compound & symmetry & functional & mean atomic volume [Å³/atom] \\
\hline
MoTaTi2GeSi & Pm, No. 6 & PBEsol & 15.2 \\
Mo3NbSe2Te6 & P3m1, No. 156 & rev-vdW-DF2 & 24.7 \\